According to DFT (r2SCAN), LaRh₂Sn in Pmmn has a Vzz(Sn) of 10.3 ×10²¹ V/m² and an asymmetry parameter of the electric field gradient at Sn of 0.46.

According to DFT (r2SCAN), MnNi₂Pt₆ in C2/m has a Vzz(Mn) of -2.35 ×10²¹ V/m², an asymmetry parameter of the electric field gradient at Mn of 0.12, a Mn quadrupolar coupling constant CQ (absolute value) of 18.8 MHz, a frequency of the uppermost Mn NQR line of 5.61 MHz, a Vzz(Ni) of 4.75 ×10²¹ V/m² and an asymmetry parameter of the electric field gradient at Ni of 0.21.

According to r²SCAN+rVV10, AgSbH₂Cl₈ in C2/m has a Vzz(Ag) of -1.97 ×10²¹ V/m², an asymmetry parameter of the electric field gradient at Ag of 0.28, a Vzz(Sb) of -4.24 ×10²¹ V/m², an asymmetry parameter of the electric field gradient at Sb of 0.17, a Sb quadrupolar coupling constant CQ (absolute value) of 55.7 MHz and a frequency of the uppermost Sb NQR line of 16.6 MHz.

At the DFT (r2SCAN) level, YCu₂GaSi in I4mm shows a Vzz(Y) of 1.95 ×10²¹ V/m², an asymmetry parameter of the electric field gradient at Y of 0.00, a Vzz(Cu) of 0.78 ×10²¹ V/m², an asymmetry parameter of the electric field gradient at Cu of 0.65, a Cu quadrupolar coupling constant CQ (absolute value) of 4.14 MHz and a frequency of the uppermost Cu NQR line of 2.21 MHz.

According to DFT (r2SCAN), BaCaPdSi3 in Fmmm has a Vzz(Ba) of -6.24 ×10²¹ V/m², an asymmetry parameter of the electric field gradient at Ba of 0.25, a Ba quadrupolar coupling constant CQ (absolute value) of 35.6 MHz, a frequency of the uppermost Ba NQR line of 18.0 MHz, a Vzz(Ca) of -1.23 ×10²¹ V/m² and an asymmetry parameter of the electric field gradient at Ca of 0.08.

At the DFT (r2SCAN) level, TiMnGe in Pnma shows a Vzz(Ti) of -1.31 ×10²¹ V/m², an asymmetry parameter of the electric field gradient at Ti of 0.20, a Ti quadrupolar coupling constant CQ (absolute value) of 7.80 MHz, a frequency of the uppermost Ti NQR line of 1.66 MHz, a Vzz(Mn) of 1.86 ×10²¹ V/m² and an asymmetry parameter of the electric field gradient at Mn of 0.61.

At the DFT (r2SCAN) level, SrRh₂B₂N in I4/mmm shows a Vzz(B) of -1.25 ×10²¹ V/m², an asymmetry parameter of the electric field gradient at B of 0.00, a B quadrupolar coupling constant CQ (absolute value) of 1.23 MHz, a frequency of the uppermost B NQR line of 0.615 MHz, a Vzz(N) of 0.83 ×10²¹ V/m² and an asymmetry parameter of the electric field gradient at N of 0.00.

According to DFT (r2SCAN), Ba₂PdCuP₂ in P-6m2 has a Vzz(Ba) of -10.2 ×10²¹ V/m², an asymmetry parameter of the electric field gradient at Ba of 0.00, a Ba quadrupolar coupling constant CQ (absolute value) of 58.2 MHz, a frequency of the uppermost Ba NQR line of 29.1 MHz, a Vzz(Cu) of 10.3 ×10²¹ V/m² and an asymmetry parameter of the electric field gradient at Cu of 0.00.

According to r²SCAN+U, RbPuF5 in P-1 has a Vzz(Rb) of 3.03 ×10²¹ V/m², an asymmetry parameter of the electric field gradient at Rb of 0.95, a Rb quadrupolar coupling constant CQ (absolute value) of 9.79 MHz and a frequency of the uppermost Rb NQR line of 5.59 MHz.

According to DFT (r2SCAN), LiPSe₂ in Cc has a Vzz(Li) of 0.075 ×10²¹ V/m², an asymmetry parameter of the electric field gradient at Li of 0.17, a Li quadrupolar coupling constant CQ (absolute value) of 0.073 MHz, a frequency of the uppermost Li NQR line of 0.037 MHz, a Vzz(P) of -9.28 ×10²¹ V/m² and an asymmetry parameter of the electric field gradient at P of 0.35.

At the DFT (r2SCAN) level, BiCuSCl₂ in Cmcm shows a Vzz(Bi) of 40.4 ×10²¹ V/m², an asymmetry parameter of the electric field gradient at Bi of 0.29, a Bi quadrupolar coupling constant CQ (absolute value) of 412 MHz, a frequency of the uppermost Bi NQR line of 68.2 MHz, a Vzz(Cu) of -6.65 ×10²¹ V/m² and an asymmetry parameter of the electric field gradient at Cu of 0.01.

According to DFT (r2SCAN), Ag₃CrTi₃S₈ in R-3m has a Vzz(Ti) of -2.36 ×10²¹ V/m², an asymmetry parameter of the electric field gradient at Ti of 0.02, a Ti quadrupolar coupling constant CQ (absolute value) of 14.1 MHz and a frequency of the uppermost Ti NQR line of 3.02 MHz.